Simulation summary

* wurtzite ZnO in P63mc, F on O's site next to Mg on Zn's site, charge +1, atom: F with 1 Mg at 1.97 Å and 3 Zn at 2.21 to 2.27 Å, part of the defect: r²SCAN F Bader charge q (ground state) -0.84 e
* the reaction SiH3SiH2* → SiH3* + SiH2* on Si-terminated hexagonal MoSi2(10-11): harmonic transition-state theory on optB88-vdW//rev-vdW-DF2 (remark: the same calculation in rev-vdW-DF2 missed its lab check on barriers; a bond is so stretched that an adsorbate may be little more than its pieces; further bonds break past the saddle) log10 k<sub>fwd</sub> (s⁻¹) at 200 °C 10.5, log10 k<sub>fwd</sub> (s⁻¹) at 300 °C 11.1, log10 k<sub>fwd</sub> (s⁻¹) at 400 °C 11.6
* amorphous indium gallium zinc oxide with an atomic ratio of In:Ga:Zn = 10:1:1, In atom (bonded to 6 O; to 5 O without the defect; 2.90 Å from the defect) at interstitial H (charge +1; as a hydroxyl; nearest metals In at 2.5 Å, In at 2.6 Å, In at 2.8 Å, In at 2.9 Å and In at 2.9 Å): r²SCAN (remark: such values missed their lab check, which had only other elements; a learned potential made the glass; the structure isn't a minimum in HSE06; includes a lasting rearrangement of the glass) ¹¹⁵In C_Q -381 MHz, quadrupolar asymmetry parameter η<sub>Q</sub> 0.47
* gas-phase reaction RuOF2 → RuOF + F: a collision-limit estimate on CCSD(T)//PBE0-D3(BJ) with Lindemann falloff (remark: not checked against measurements; a ground state's spin is unsure; the program warned about an electronic state) upper bound on the rate constant as log10(k/s⁻¹), 300 °C, 100 Pa N<sub>2</sub> -23.3
* gaseous W(NH2), name: amidotungsten: PBE0-D3(BJ)//ωB97X-D3(BJ) (remark: a ground state's spin is unsure) ΔE<sub>elec</sub>(sextet − quartet) -0.07 eV
* an extra Ta atom in amorphous Ta2N, relaxed from the largest voids, mean over sites: PBEsol on r2SCAN geometries (remark: the same calculation in r2SCAN missed its lab check; a learned potential made the glass; other atoms move most in some hops; the glass settled further at some sites; some hops don't start from their lowest state; single hops understate the barrier to diffusion) min E<sub>m</sub> (single hop) 2.01 eV, insertion energy at the transition state of the easiest hop, with respect to bulk Ta 1.88 eV
* interfacial F in Mo(110)/bcc Ta(110) matched in a coincidence cell, 1 solute per 0.63 nm², 9:8 surface unit cell match, twist angle 19.5°, Ta strain 1.1% and 1.1%: r²SCAN (remark: not checked against measurements; an idealized interface, with no sites tried inside the Ta; an atom of the conductor has entered the other material; a lower, rearranged form isn't counted) segregation energy at the most stable site, relative to a substitutional site in bulk Mo (negative = favorable segregation) -2.12 eV
* amorphous In-Ga-Zn oxide (In:Ga:Zn = 2:1:2), O atom (neighbours Zn at 1.97 Å (which has 3 O), Zn at 2.00 Å (4 O), Zn at 2.00 Å (5 O), In at 2.29 Å (5 O); 2.99 Å from the defect) at an O vacancy holding one H (charge +1; as H on metal; the missing O was bonded to 1 In, 1 Ga and 1 Zn; nearest metals Ga at 1.8 Å, Zn at 1.9 Å, In at 2.2 Å, In at 3.5 Å and Ga at 3.5 Å): r2SCAN ΔSCF (remark: not checked against measurements; a learned potential made the glass; without the cell's charged background, about 0.2 eV higher per unit of positive charge) XPS chemical shift ΔE<sub>b</sub> of the O 1s level relative to its mean in the defect-free film -0.07 eV
* InGaZnO4 in P2/m, Li on Zn's site next to N on O's site, Ga and Zn ordered in rows, charge +3, C1 symmetry, local vibrational mode: the 2nd highest of 3 found about its light atoms, an asymmetric O-N-O stretch: PBEsol at r2SCAN's lattice (remark: its lab check passed, but had no case like this; further local modes may be missing) harmonic wavenumber ν̃ 871 cm^-1
* near-interface H interstitial in SiO<sub>2</sub>/Si(111), 1.2 Å from interface 2 in a-SiO<sub>2</sub>, bonded to 1 O for q = +1 and to 1 Si for q = -1: HSE (remark: one site in one model) spin-only total magnetic moment of the supercell, charge state +1 0.00 μ_B, H–O bond length, the shortest bond of the H atom, in charge state +1 0.973 angstrom, Q(H) from IAO analysis, charge state +1 0.44 e
* polar orthorhombic hafnium oxide in Pca2<sub>1</sub>, Y<sub>Hf</sub> defect, total magnetic moment 2 μB for q = +1 and 1 μB for q = 0: HISS (remark: the same atoms are lower as another defect; the host itself traps this carrier about as well; this method missed its lab check) trap level E<sub>t</sub> − E<sub>v</sub> (0/+) 0.92 eV, trap depth E<sub>c</sub> − E<sub>t</sub> (0/+) 6.05 eV
* free-standing ZrO<sub>2</sub> slab (parent phase: monoclinic P21/c, orientation: (011), cation layers: 16), without adsorbed species: one-shot HSE06 on r2SCAN+rVV10 orbitals and geometries (remark: not checked against measurements; the k-mesh can miss a band edge) mean IE of the two faces 7.03 eV, electron affinity averaged over both surfaces 1.69 eV, calculated energy band gap (counting any surface states) 5.34 eV
* the sublimation Fe2(C4H14NSi2)4(s) → Fe2(C4H14NSi2)4(g) (C4H14NSi2 has SMILES C[SiH](C)[N-][SiH](C)C), molecular crystal, space group P-1, 1 formula unit per primitive cell: PBE0-D4//rev-vdW-DF2 (remark: the same calculation in rev-vdW-DF2 missed its lab check on differences between like compounds; the crystal's bond lengths may be wrong, to judge by measurements) sublimation energy at 0 K without ZPE 149.2 kJ/mol, estimated sublimation enthalpy ΔH<sub>sub</sub> at 298 K (static ΔE<sub>sub</sub> − 2RT) 144.2 kJ/mol, dispersion component (D4) of the static energy of sublimation 177.1 kJ/mol
* gaseous ReMe3⁺, quartet, cation of: trimethylrhenium: ωB97X-D3(BJ) zero-point energy 2.873 eV
* a parallel bilayer of PtS2 on GaS in AbbA AbC stacking, sites lettered from the bottom, anions in capitals, strained to a common lattice: r2SCAN+rVV10 (remark: not checked against measurements) relative energy (AbbA BcA stacking taken as zero) 76.42 meV per unit cell, interlayer distance between facing atomic planes 3.778 angstrom, potential step ΔV (upper minus lower vacuum) -47.7 mV
* CH<sub>3</sub>CNCH<sub>3</sub>* dissociation to CH<sub>3</sub>NCCH<sub>2</sub>* + H* on the Al<sub>3</sub>Sc(111) surface exposing both Al and Sc: optB88-vdW//rev-vdW-DF2 (remark: not checked against measurements) reaction energy at infinite separation of the adsorbed species 0.02 eV